Tm5Tl3 in P63/mcm; DFT (r2SCAN); density of states at the Fermi level with spin-orbit coupling 1.00 per eV per atom
cubic IrMg<sub>2</sub>Pd in Fm-3m, No. 225; DFT (r2SCAN); density of states at the Fermi level with spin-orbit coupling 0.36 per eV per atom
triclinic AgLa<sub>3</sub>Pt in P-1, No. 2; DFT (r2SCAN); density of states at the Fermi level with spin-orbit coupling 0.88 per eV per atom
trigonal AmO<sub>6</sub>Pa<sub>2</sub> in P-3m1, No. 164; DFT (r2SCAN); density of states at the Fermi level with spin-orbit coupling 0.82 per eV per atom
orthorhombic FeIrPtV in Pmmm, No. 47; DFT (r2SCAN); density of states at the Fermi level with spin-orbit coupling 0.49 per eV per atom; SOC-corrected cohesive energy 5.67 eV atom⁻¹
NiAu5 in Amm2; DFT (r2SCAN); density of states at the Fermi level with spin-orbit coupling 0.47 per eV per atom
tetragonal Ta<sub>2</sub>VW<sub>5</sub> in I4/mmm, No. 139; DFT (r2SCAN); density of states at the Fermi level with spin-orbit coupling 0.46 per eV per atom; SOC-corrected cohesive energy 7.27 eV atom⁻¹
trigonal CuNb<sub>2</sub>Te<sub>4</sub> in P3m1, No. 156; r²SCAN+rVV10; density of states at the Fermi level with spin-orbit coupling 0.48 per eV per atom